orthorhombic YAu2In3 (Pmc21, orthorhombic)
functional: DFT-r2SCAN
occupation n_4d per Y atom: 2.1
mean energy of the filled yttrium 4d states measured from the Fermi level: -2.74 eV
occupation n_5d per Au atom: 9.5
mean energy of the filled gold 5d states measured from the Fermi level: -5.34 eV
occupation n_5s per In atom: 1.2
mean energy of the filled indium 5s states measured from the Fermi level: -5.76 eV

RbKCdPb (Ama2)
functional: DFT-r2SCAN
occupation n_6s per Pb atom: 1.8
Pb 6s-band center vs. VBM (occupied states): -8.03 eV
occupation n_6p per Pb atom: 3.9
Pb 6p-band center vs. VBM (occupied states): -1.03 eV

rhombohedral Co2Te3 (R-3c, rhombohedral)
functional: DFT-r2SCAN
occupation n_3d per Co atom: 7.9
mean energy of the filled cobalt 3d states measured from the Fermi level: -2.07 eV
occupation n_5s per Te atom: 1.9
mean energy of the filled tellurium 5s states measured from the Fermi level: -11.99 eV
occupation n_5p per Te atom: 4.2
mean energy of the filled tellurium 5p states measured from the Fermi level: -3.84 eV

monoclinic V2MnPd6 (C2/m, monoclinic)
functional: DFT-r2SCAN
occupation n_3d per V atom: 3.7
mean energy of the filled vanadium 3d states measured from the Fermi level: -1.83 eV
occupation n_3d per Mn atom: 5.5
mean energy of the filled manganese 3d states measured from the Fermi level: -3.01 eV
occupation n_4d per Pd atom: 9.3
mean energy of the filled palladium 4d states measured from the Fermi level: -3.23 eV

monoclinic Au2ZnSb (C2/m, monoclinic)
functional: DFT-r2SCAN
occupation n_5d per Au atom: 9.7
mean energy of the filled gold 5d states measured from the Fermi level: -4.73 eV
occupation n_3d per Zn atom: 10
mean energy of the filled zinc 3d states measured from the Fermi level: -7.60 eV
occupation n_5s per Sb atom: 1.9
mean energy of the filled antimony 5s states measured from the Fermi level: -9.27 eV

orthorhombic YMg4Cu2 (Cmmm, orthorhombic)
functional: DFT-r2SCAN
occupation n_4d per Y atom: 2.3
mean energy of the filled yttrium 4d states measured from the Fermi level: -1.78 eV
occupation n_3d per Cu atom: 9.8
mean energy of the filled copper 3d states measured from the Fermi level: -3.13 eV

rhombohedral TlPt2S3 (R-3m, rhombohedral)
functional: r²SCAN+rVV10
occupation n_6s per Tl atom: 1.9
Tl 6s-band center vs. VBM (occupied states): -4.57 eV
occupation n_6p per Tl atom: 1.0
occupation n_5d per Pt atom: 8.5
Pt 5d-band center vs. VBM (occupied states): -3.11 eV
occupation n_3p per S atom: 4.4

monoclinic Y2Zr3Sn4 (P21/c, monoclinic)
functional: DFT-r2SCAN
occupation n_5p per Sn atom: 3.0
mean energy of the filled tin 5p states measured from the Fermi level: -2.45 eV

AgCuNi2F8 (Cmmm)
functional: r²SCAN+U
occupation n_4d per Ag atom: 9.3
Ag 4d-band center vs. VBM (occupied states): -2.64 eV
occupation n_3d per Cu atom: 9.1
Cu 3d-band center vs. VBM (occupied states): -3.34 eV
occupation n_3d per Ni atom: 8.1
Ni 3d-band center vs. VBM (occupied states): -2.51 eV

Ni2PdPt9 (P4/mmm)
functional: DFT-r2SCAN
occupation n_3d per Ni atom: 8.6
mean energy of the filled nickel 3d states measured from the Fermi level: -2.43 eV
occupation n_4d per Pd atom: 9.2
mean energy of the filled palladium 4d states measured from the Fermi level: -2.85 eV
occupation n_5d per Pt atom: 8.9
mean energy of the filled platinum 5d states measured from the Fermi level: -3.50 eV

orthorhombic YSc2Te4 (Cmcm, orthorhombic)
functional: r²SCAN+rVV10
occupation n_4d per Y atom: 1.9
occupation n_3d per Sc atom: 1.8
mean energy of the filled scandium 3d states measured from the Fermi level: -3.29 eV
occupation n_5s per Te atom: 1.7
mean energy of the filled tellurium 5s states measured from the Fermi level: -12.29 eV
occupation n_5p per Te atom: 4.7

monoclinic Ba3Al2P4 (C2/c, monoclinic)
functional: r²SCAN+rVV10
occupation n_5p per Ba atom: 6.0
Ba 5p-band center vs. VBM (occupied states): -13.07 eV
occupation n_3p per Al atom: 1.9
occupation n_3p per P atom: 4.5
P 3p-band center vs. VBM (occupied states): -1.72 eV

tetragonal La2TiRh4Ge3 (P-4m2, tetragonal)
functional: DFT-r2SCAN
occupation n_5d per La atom: 2.1
mean energy of the filled lanthanum 5d states measured from the Fermi level: -2.53 eV
occupation n_4f per La atom: 0.2
mean energy of the filled lanthanum 4f states measured from the Fermi level: -1.95 eV
occupation n_3d per Ti atom: 2.7
mean energy of the filled titanium 3d states measured from the Fermi level: -2.07 eV

hexagonal LaNbSn3 (P63/mmc, hexagonal)
functional: DFT-r2SCAN
occupation n_5s per Sn atom: 1.3
mean energy of the filled tin 5s states measured from the Fermi level: -7.83 eV
occupation n_5p per Sn atom: 2.6
mean energy of the filled tin 5p states measured from the Fermi level: -2.91 eV

tetragonal BaAu2SnBi (I-4m2, tetragonal)
functional: r²SCAN+rVV10
occupation n_5p per Ba atom: 6.0
mean energy of the filled barium 5p states measured from the Fermi level: -13.77 eV
occupation n_5d per Au atom: 9.7
mean energy of the filled gold 5d states measured from the Fermi level: -4.57 eV
occupation n_5s per Sn atom: 1.7
mean energy of the filled tin 5s states measured from the Fermi level: -6.95 eV

tetragonal C8H24N2O4S (P42/nmc, tetragonal)
functional: r²SCAN+rVV10
occupation n_2p per N atom: 2.3
N 2p-band center vs. VBM (occupied states): -6.29 eV
occupation n_3p per S atom: 1.2
S 3p-band center vs. VBM (occupied states): -5.49 eV

orthorhombic SrLa6In5 (Immm, orthorhombic)
functional: DFT-r2SCAN
occupation n_5d per La atom: 2.2
mean energy of the filled lanthanum 5d states measured from the Fermi level: -1.50 eV
occupation n_4f per La atom: 0.1
mean energy of the filled lanthanum 4f states measured from the Fermi level: -0.83 eV
occupation n_5s per In atom: 1.2
mean energy of the filled indium 5s states measured from the Fermi level: -5.25 eV

monoclinic K2U2ZrSe6 (C2/m, monoclinic)
functional: r²SCAN+rVV10
occupation n_4p per Se atom: 4.6
mean energy of the filled selenium 4p states measured from the Fermi level: -3.47 eV

cubic NbFeAs (F-43m, cubic)
functional: DFT-r2SCAN
occupation n_4p per As atom: 3.7
As 4p-band center vs. VBM (occupied states): -4.26 eV

orthorhombic MnRh3In2 (Cmmm, orthorhombic)
functional: DFT-r2SCAN
occupation n_5p per In atom: 2.1
mean energy of the filled indium 5p states measured from the Fermi level: -3.89 eV

TiNiAl (Amm2)
functional: DFT-r2SCAN
occupation n_3d per Ti atom: 2.9
mean energy of the filled titanium 3d states measured from the Fermi level: -1.57 eV
occupation n_3d per Ni atom: 8.8
mean energy of the filled nickel 3d states measured from the Fermi level: -2.33 eV
occupation n_3p per Al atom: 2.6
mean energy of the filled aluminum 3p states measured from the Fermi level: -3.41 eV

Y2Cu3 (Cmcm)
functional: DFT-r2SCAN
occupation n_4d per Y atom: 2.2
mean energy of the filled yttrium 4d states measured from the Fermi level: -2.09 eV
occupation n_3d per Cu atom: 9.7
mean energy of the filled copper 3d states measured from the Fermi level: -3.32 eV

triclinic Na7Fe3O8 (P-1, triclinic)
functional: r²SCAN+U
occupation n_3d per Fe atom: 5.8
Fe 3d-band center vs. VBM (occupied states): -4.90 eV
occupation n_2p per O atom: 5.3
O 2p-band center vs. VBM (occupied states): -2.09 eV

orthorhombic Ca3Pt4Ge4 (Immm, orthorhombic)
functional: DFT-r2SCAN
occupation n_5d per Pt atom: 9.1
mean energy of the filled platinum 5d states measured from the Fermi level: -3.44 eV
occupation n_4s per Ge atom: 1.6
mean energy of the filled germanium 4s states measured from the Fermi level: -8.90 eV
occupation n_4p per Ge atom: 3.2
mean energy of the filled germanium 4p states measured from the Fermi level: -3.23 eV

monoclinic YMg11Al (C2/m, monoclinic)
functional: DFT-r2SCAN
occupation n_4d per Y atom: 2.7
mean energy of the filled yttrium 4d states measured from the Fermi level: -1.24 eV
occupation n_3p per Al atom: 3.7
mean energy of the filled aluminum 3p states measured from the Fermi level: -2.63 eV

monoclinic Ni2Rh6Pd (C2/m, monoclinic)
functional: DFT-r2SCAN
occupation n_3d per Ni atom: 8.7
mean energy of the filled nickel 3d states measured from the Fermi level: -2.11 eV
occupation n_4d per Rh atom: 8.2
mean energy of the filled rhodium 4d states measured from the Fermi level: -2.99 eV
occupation n_4d per Pd atom: 9.2
mean energy of the filled palladium 4d states measured from the Fermi level: -3.44 eV

hexagonal Sr2NiAuAs2 (P-6m2, hexagonal)
functional: DFT-r2SCAN
occupation n_4p per As atom: 4.4
mean energy of the filled arsenic 4p states measured from the Fermi level: -2.78 eV

C10H18O3 (P-1)
functional: r²SCAN+rVV10
occupation n_2p per C atom: 2.9
C 2p-band center vs. VBM (occupied states): -3.52 eV
occupation n_1s per H atom: 0.7
H 1s-band center vs. VBM (occupied states): -4.48 eV
occupation n_2p per O atom: 4.7
O 2p-band center vs. VBM (occupied states): -3.30 eV

ScNi5Al4 (P4/mmm)
functional: DFT-r2SCAN
occupation n_3d per Sc atom: 2.0
mean energy of the filled scandium 3d states measured from the Fermi level: -2.12 eV
occupation n_3d per Ni atom: 8.9
mean energy of the filled nickel 3d states measured from the Fermi level: -2.36 eV
occupation n_3p per Al atom: 2.4
mean energy of the filled aluminum 3p states measured from the Fermi level: -4.46 eV

hexagonal HfRh6Ge4 (P-6m2, hexagonal)
functional: DFT-r2SCAN
occupation n_5d per Hf atom: 2.7
mean energy of the filled hafnium 5d states measured from the Fermi level: -2.92 eV
occupation n_4d per Rh atom: 8.4
mean energy of the filled rhodium 4d states measured from the Fermi level: -2.87 eV
occupation n_4s per Ge atom: 1.3
mean energy of the filled germanium 4s states measured from the Fermi level: -9.69 eV

orthorhombic Ni2Zn2Al (Imma, orthorhombic)
functional: DFT-r2SCAN
occupation n_3d per Ni atom: 9.0
mean energy of the filled nickel 3d states measured from the Fermi level: -2.20 eV
occupation n_3d per Zn atom: 10
mean energy of the filled zinc 3d states measured from the Fermi level: -7.47 eV
occupation n_3p per Al atom: 2.8
mean energy of the filled aluminum 3p states measured from the Fermi level: -4.06 eV

Y2Pt4Ga3Al (P-4m2)
functional: DFT-r2SCAN
occupation n_4p per Ga atom: 2.3
mean energy of the filled gallium 4p states measured from the Fermi level: -3.62 eV
occupation n_3p per Al atom: 2.1
mean energy of the filled aluminum 3p states measured from the Fermi level: -3.79 eV